Simulation summary

With PET-OMat-S (machine-learned potential), we obtain for V6CoRh (Pm-3, no. 200) a bulk elastic modulus of 202 GPa.
With rev-vdW-DF2, we obtain for Ti-site Ta (Ta_Ti) in titanium diselenide (C2/m, no. 12) (1/12 substitution) a mean density of states in a window of roughly ±0.4 eV centred on E_F of 0.390 states/eV per atom.
Calculations on Mg5Ag6Pb (C2/m, no. 12) with r2SCAN meta-GGA yield a volume of 19 Å³ per atom.
With HSE12s, we obtain for a sheet of 16H polytype of CdI2 (P63mc) (1 layer) an electron affinity of 3.6 eV.
With GGA-PBEsol, we obtain for Mg-site In (In_Mg) in MgTiZn (P4/nmm, no. 129) (1/8 substitution) a ΔE_sub of 0.0 eV.
With HSEsol, we obtain for Mg-site Al (Al_Mg) in CaMgGa2 (P4/mmm, no. 123) (1/8 substitution) a mean density of states in a window of roughly ±0.4 eV centred on E_F of 0.284 states/eV per atom.
Calculations on In-site Nb (Nb_In) in cubic indium arsenide (F-43m, no. 216) (with 25% niobium) with GGA-PBEsol (remark: doubtful: the moment doesn't fit the electron count, so bands are partly filled on this k-mesh) yield a calculated largest gap near E_F of 0.337 eV. In the lab, undoped InAs (zincblende, F-43m) shows a band gap of 0.36 eV (298 K).
Calculations on a neutral Ti-on-Al antisite (next to 8 Al and 4 Mo) in Ti2MoAl5 (P4/mmm) (32-atom cell, from the pure elements) with PET-OMat-S (machine-learned potential) yield a defect formation enthalpy ΔH_f of -0.8 eV.
Calculations on Te-site Cl (Cl_Te) (next to 3 Bi and 3 Sb) in BiSb3Te3 (C2/m, no. 12) (1/18 substitution) with optB88-vdW yield a calculated occupied-unoccupied gap of 0.000 eV.
With PBEsol+D3(BJ), we obtain for neutral interstitial H (H_i) in Ca6S5 (C2/m, no. 12) (33-site supercell, μ_S at the S-rich limit) (remark: doubtful: it includes the strain energy of another functional's geometry) a defect formation enthalpy ΔH_f of -1.0 eV.
With r2SCAN meta-GGA, we obtain for Nb-site Au (Au_Nb) in lithium niobite (P6_3/mmc, no. 194) (1/8 substitution) a ΔE_sub of 8.0 eV.
Calculations on Si-site Au (Au_Si) in C40 chromium disilicide (P6_222, no. 180) (1/18 substitution) with OFR2 yield a net spin magnetization integrated over the cell of 2.908 μB and a maximum spin magnetic moment on a single atom of 0.750 μB.